Compound & Symmetry & System & Method & Onset of strong absorption (10 per μm) [eV] & Reflectance at 589 nm [%] & Refractive index at 589 nm & Extinction coefficient at 589 nm & Refractive index at 193 nm & Extinction coefficient at 193 nm \\
\hline
Pb3Cl2Br4 & No. 164 & on the lattice of Sn3Cl2Br4 & HSE06 & 4.503 & 14.79 & 2.249 & 0.000 & 2.319 & 2.344 \\
ZnGa2SnO6 & No. 146 & - & mBJ & 5.228 & 8.495 & 1.823 & 0.000 & 2.062 & 0.328 \\